NH4NaSO4·2H2O (P212121): calculated and measured properties

Density
- calculated, r2SCAN+rVV10: 1.83 g/cm³
- experiment: 1.745 g/cm³ (lecontite, phase I, 298 K)
- experiment: 1.747 g/cm³ (lecontite, from X-ray cell)